Simulation summary

| compound | space group | case | theory | remark | result |
|---|---|---|---|---|---|
| amorphous InGaZnO$_4$ surface with 6.9 OH groups per nm² | - | band of the antisymmetric deformation of CH3 bonded to C (6 modes per cell) at the reacting site before the step O-SiH2(NHtBu)* + H2O → O-SiH2(OH)* + tBuNH2 (earlier: SiH2(NHtBu)2 binds at O-H and loses NHtBu as tBuNH2), 1.2 nm² surface cell | rev-vdW-DF2 | not checked against measurements; one small patch, and a learned potential made the glass | infrared band strength per cell for out-of-plane polarisation 11 km/mol |
| ScAl | Pm-3m, No. 221 | free-standing 4.06 nm thick (110) film, thickness of 17 atomic planes | RPBE on rescaled r2SCAN geometries | - | density of states at the Fermi level 0.461 states/(eV atom) |
| layered hexagonal GaN alloyed with Mg and Zr (8.33% and 8.33% of the cation sublattice, respectively), flat layers imposed | - | ε$_{xx}$ = ε$_{yy}$ = -2% referred to the wurtzite phase's (0001) plane, one SQS realization, Ga$_{40}$Mg$_4$Zr$_4$N$_{48}$ | PBEsol | not checked against measurements | ΔE vs. wurtzite film 516.3 meV per formula unit |
| amorphous In-Ga-O with In:Ga = 1:1 | - | Ga atom (neighbours O at 1.83, 1.84 and 1.90 Å; nearest metal Ga at 3.17 Å; 1.62 Å from the defect) with the most spin in its sphere at an O vacancy (charge +1; the missing O was bonded to 1 In and 2 Ga; nearest metals Ga at 1.6 Å, In at 2.1 Å, Ga at 2.8 Å, In at 3.4 Å and Ga at 3.5 Å) | HSE06 on r2SCAN geometries | a learned potential made the glass | s-orbital spin population in the atom's PAW sphere 0.074 electrons; p-projected spin density integrated over the atomic PAW sphere 0.090 electrons; d contribution to the atomic spin moment inside the PAW sphere 0.014 electrons |
| clean Ir(111) surface | - | Si atom (bonded to 2 Cl, and to 3 Ir of the surface) of intact adsorbed SiCl2, adsorbed at a surface density of 0.98 × 10¹⁴ per cm² | r2SCAN ΔSCF on r2SCAN+rVV10 geometries | not checked against measurements; at best metastable, as a reacted form is lower | XPS chemical shift of Si 2p3/2 vs. Si bonded to 2 Cl in SiCl$_2$(g) (adsorbate-free surface work function added) -3.21 eV; initial-state Si 2p3/2 binding energy shift (vs. Si bound to 2 Cl in gaseous SiCl$_2$, work function of the adsorbate-free surface added) 0.38 eV; final-state (FS) term of the Si 2p3/2 CLS (ref. Si bound to 2 Cl in SiCl$_2$ gas, adsorbate-free surface WF added) -3.59 eV |
| N-vacancy defect near the interface between HfO$_2$ and GaN(0001) | - | 1.5 Å into the GaN from interface 1, the Ga face, (0001), of GaN against HfO2, at a site bonded to 4 Ga, Fermi level at the VBM of GaN, against N2 molecules | r2SCAN | one site in one model; the defect moves or rebonds away from this site; includes a wider rearrangement of the stack; not converged with the cell's size; not checked against measurements | formation energy (q = +3) -2.25 eV |
| Ge(110) with a full layer of F, one on each top Ge atom | - | etch step (*Ge)(*GeF)GeF2 + H(g) → (*Ge)GeHF2 + *GeF• (H• breaking the Ge-Ge chain bond; once the site has reacted with 1 F2), 1.36 nm² supercell | r2SCAN+rVV10 | - | length of the newly formed Ge-H bond in the product 1.52 Å |
| added nickel atom in densified amorphous SiO$_2$ | - | charge state 0, ground-state site in each structural model, averaged over models | r2SCAN | the glass is a bond-switching model | Bader charge on the Ni atom 0.45 e; spin moment of the whole cell (N↑ − N↓) 1 μ_B |
| bare InP(110) surface with no adsorbates | - | band of the umbrella of CH3 bonded to Si (3 modes per cell) at the reacting site after the step SiMe3(NMe2) → SiMe3* + NMe2*, 1.5 nm² surface cell | PBEsol | the product may have lower forms | intensity-weighted ⟨ν̃_harm⟩ 1178 1/cm |
| (110)-oriented silicon in which every top surface atom carries one H atom | - | etch step Br2(g) → Br (held as an anion, near the surface but with no covalent bond to it) + Br (on the site's own Si and its neighbour Si), with the surface's Si-Si (the named bond) parted (the first reaction of Br2 near the Si-Si chain bond of (*Si)(*SiH)SiBr2; once the site has reacted with 1 HBr), cell area 1.25 nm² | r2SCAN+rVV10 | its k-points omit Γ, so the gap may be too wide | vacuum-aligned HOMO level of the starting slab -5.57 eV; slab conduction band minimum (CBM) including surface states, relative to vacuum, before reaction -3.58 eV |
| Cd_B-doped cubic BN (F-43m) at 1.56% B-site occupancy (1.3×10^21 cm^-3) | - | periodic neutral impurities, r2SCAN lattice of the undoped host, spin-orbit coupling neglected | LAK on r2SCAN geometries | not checked against measurements | spin magnetic moment per dopant atom 1 μ_B; magnetic moment of the cadmium atom 0.15 μ_B; spin magnetic moment on the atoms coordinating Cd 0.47 μ_B |
| β-Si3N4 | P63/m | C on N's site next to C on Si's site, in its lowest form at each charge | DD-r2SCAN | not checked against measurements | trace of the relaxation volume tensor for q = -3, E$_F$ at the VBM 4.9 Å³; defect relaxation volume in charge state -3 at E$_F$ = E$_{CBM}$ -1.9 Å³; strain derivative of the defect formation energy, dE_f/dε, for biaxial tension in the (001) plane, q = -3, E$_F$ at the VBM -75 meV/%; lowest slope of formation energy vs. tensile strain among defect orientations, uniaxial stress along [100], charge -3, Fermi level at the valence band maximum -106 meV/%; formation energy change per unit tensile strain under [100] uniaxial stress, highest value over orientations, q = -3, E$_F$ at the valence band maximum 74 meV/% |
| HfCpCl3 adsorbed on Hf/N-terminated HfN(100) | - | - | optB88-vdW//rev-vdW-DF2 | the same calculation in rev-vdW-DF2 missed its lab check | ΔE$_{ads}$ (negative for stable adsorption) -3.67 eV; formation energy taking Hf(s), CH$_4$(g), HCl(g) and H$_2$(g) as the reference states -3.50 eV |
| isomerization of the cyclic adsorbate cyclo[CCHCHCHCHCH]* to ring-opened CHCHCHCHCHC* on Co(0001) | - | - | harmonic transition-state theory on r2SCAN+rVV10//rev-vdW-DF2 | the same calculation in rev-vdW-DF2 missed its lab check on barriers | log10(k$_1$/s⁻¹), forward step, T = 200 °C 4.0; log10(k$_1$/s⁻¹), forward step, T = 300 °C 5.5; log10(k$_1$/s⁻¹), forward step, T = 400 °C 6.6 |
| one Se atom on free-standing pristine monolayer 1H-MoS2 | - | - | RPBE-D3(0) on r2SCAN+rVV10 geometries | r2SCAN+rVV10 missed the one such barrier measured; bonds of the sheet break open; the guest pulls one of the sheet's atoms from its place; the atom probably desorbs more easily than it passes; partly strain, at r2SCAN+rVV10's lattice constant | through-sheet diffusion barrier measured from the landing position 6.68 eV |
| OsAl | Pm-3m, No. 221 | free-standing 4.03 nm thick (110) film, thickness of 19 atomic planes | RPBE on rescaled r2SCAN geometries | - | density of states at the Fermi level 0.730 states/(eV atom) |
| an adlayer of CH3CH(CH2)CH3 on Al-terminated D023-ZrAl3(110) | - | 1.47 nm² cell | RPBE//rev-vdW-DF2 | not checked against measurements; the surface itself rearranges; may be far too high, as forms that rebuild the surface were set aside | E$_{form}$ per adsorbate (mean, 6.1 nm⁻², reference states CH$_4$(g), H$_2$(g)) 4.61 eV |
| an α-In2Se3-type monolayer of AlGaSe3 (Se-Al-Se-Ga-Se from the bottom) | - | the polar form is the one with its fourfold metal below, uniform polarization reversal at fixed lattice, at the transition state | r2SCAN+rVV10 | not checked against measurements | length of the shortest Al–Se bond at the 4-coordinated Al site 2.29 Å; longest Al–Se contact around Al in 4-fold coordination 2.45 Å; length of the shortest Ga–Se bond at the 6-coordinated Ga site 2.44 Å; longest Ga–Se contact around Ga in 6-fold coordination 3.05 Å |
| HfZrO4 | Pc | N on O's site next to Y on Hf's site, polar orthorhombic phase, Hf and Zr in alternate (001) planes, charge +3, spin 1/2, on the O site with 2 Hf and 1 Zr at a mean 2.11 Å, about C1 symmetry, nucleus: Zr with 6 O at 1.99 to 2.24 Å and 1 N at 2.26 Å, 2.26 Å from the atom with the most spin | PBEsol on HSE06 geometries | - | ⁹¹Zr nuclear quadrupole coupling constant (NQCC) 52.7 MHz; integrated spin magnetization in the atom's Voronoi volume 0.026 electrons |
| polar orthorhombic HfO$_2$ (S.G. 29, Pca21), 3.12% O site vacancies, uncompensated | - | (001) film, +2% biaxial strain, Hf$_{32}$O$_{62}$ supercell, uniform polarization reversal via the tetragonal phase | LDA | not checked against measurements; the tetragonal structure is no minimum here, so the path may pass by others | energy offset of the reversed-polarization state from the starting state, without dopant migration 0.1 meV per formula unit; half of the polarisation reversal 2P_s along the c-axis 53.1 μC/cm² |
| V$_2$N | P-31m, No. 162 | Mo$_\text{i}$ | PBEsol on r2SCAN geometries | not checked against measurements | solution energy of Mo relative to bulk Mo 6.37 eV |
| hydroxylated monoclinic HfO2(001), with 7.6 bridging OH per nm² | - | surface O atom (bonded to 2 Hf, and to Si of the adsorbate; 0.1 Å below the adsorbate-free surface's top heavy atom) beside intact adsorbed SiCl4, coverage 0.95 per nm² | r2SCAN+rVV10 | - | O-Hf bond length (min) 2.18 Å; longest O-Hf bond distance 2.19 Å; surface–adsorbate O–Si bond length 1.64 Å |
| ZnTe | F-43m, No. 216 | under [100] uniaxial tensile stress | r2SCAN | past the first instability in r2SCAN; on a coarse k-mesh that may miss the band edges | bandgap at the r2SCAN peak stress 0.00 eV |
| clean anatase TiO$_2$(101) surface | - | surface Ti atom (bonded to 5 O, and to S of the adsorbate; 0.8 Å below the adsorbate-free surface's top heavy atom) beside intact adsorbed MeSH, adsorbed at a surface density of 0.86 × 10¹⁴ per cm² | HSE06 ΔSCF on r2SCAN+rVV10 geometries | its lab check passed, but had no case like this; its calibration, in a metal, may not carry over; less sure for a transition metal in a compound | Ti 2p3/2 core-level binding energy (CLBE, from the surface's pre-adsorption vacuum level, aligned to one measured peak) 463.52 eV |